crystal; theory; result
Sb2Te2Se on SnS; r2SCAN+rVV10 with HSE06 band edges; E_c(Sb2Te2Se) - E_c(SnS) -1.38 eV
1L-WSe2/1L-SnSe2; r2SCAN+rVV10 with HSE06 band edges; E_c(WSe2) - E_c(SnSe2) 1.49 eV
1L-SnO/1L-PtSTe; r2SCAN+rVV10 with HSE06 band edges; E_c(SnO) - E_c(PtSTe) 1.53 eV
1L-ScOBr/1L-In2Se3-tet; r2SCAN+rVV10 with HSE06 band edges; E_c(ScOBr) - E_c(In2Se3-tet) 0.695 eV
1L-MgAl2Se4/1L-InSe; r2SCAN+rVV10 with HSE06 band edges; E_c(MgAl2Se4) - E_c(InSe) 0.802 eV
1L-MoSe2/1L-ZrSe2; r2SCAN+rVV10 with HSE06 band edges; E_c(MoSe2) - E_c(ZrSe2) 1.05 eV
1L-Mo0.5W0.5S2/1L-PtSSe; r2SCAN+rVV10 with HSE06 band edges; E_c(Mo0.5W0.5S2) - E_c(PtSSe) -0.0712 eV
Mo0.25W0.75Se2 on PtSe2; r2SCAN+rVV10 with HSE06 band edges; E_c(Mo0.25W0.75Se2) - E_c(PtSe2) 0.472 eV